Calculated properties

According to r²SCAN+rVV10, the (112) surface of tetragonal YAg2 [I4/mmm] has a work function of 3.0 eV.

At the DFT-r2SCAN level, the (101) surface of orthorhombic MoNiB2 [Pnma] (treated as non-magnetic) shows a work function of 4.6 eV.

According to DFT-r2SCAN, the (101) surface of tetragonal Rh3SnB [I4/mcm] has a work function of 5.0 eV.

At the DFT-r2SCAN level, the (013) surface of orthorhombic HfRhGe [Pnma] shows a work function of 4.3 eV.